First-principles data

| Compound | Space group | System | Method | Remark | 3D migration barrier of interstitial H (HSE06) [eV] |
|---|---|---|---|---|---|
| GdPaO4 | Pmmn | - | a search for hops corrected in HSE06 (with a learned potential, which alone relaxed some or all structures) | here with no correction for the supercell's size | 0.81 |
| Sn(PO<sub>4</sub>)F | P4/n | ion: H, by: interstitial, directions: 3 | a search for hops corrected in HSE06 (with a learned potential, which alone relaxed some or all structures) | - | 0.59 |
| NaCl-type SrO | - | ion: H, by: interstitial, directions: 3 | a search for hops corrected in HSE06 (with a learned potential, which alone relaxed some or all structures) | - | 0.81 |
| cubic double perovskite Ba<sub>2</sub>ScTaO<sub>6</sub> | - | ion: H, by: interstitial, directions: 3 | HSE06 (on a learned potential's structures, which DFT didn't relax again where its forces were small, with any size correction from that potential's own relaxations, and in HSE06's lattice) | - | 0.50 |
| CaFeTi(PO<sub>4</sub>)<sub>3</sub> | R3c | - | HSE06 (on a learned potential's structures, which DFT didn't relax again where its forces were small, with any size correction from that potential's own relaxations, and in HSE06's lattice) | - | 0.96 |
| β-cristobalite-type GeO2 | I-42d | ion: H, by: interstitial, directions: 3 | HSE06 (on a learned potential's structures, which DFT didn't relax again where its forces were small, with any size correction from that potential's own relaxations, and in HSE06's lattice) | here with no correction for the supercell's size | 0.51 |
| Sr(NO3)2 | Pa-3 | ion: H, by: interstitial, directions: 3 | a search for hops corrected in HSE06 (with a learned potential, which alone relaxed some or all structures) | - | 0.39 |
| CrO(PO<sub>4</sub>) | P4/n | ion: H, by: interstitial, directions: 3 | a search for hops corrected in HSE06 (with a learned potential, which alone relaxed some or all structures) | - | 0.18 |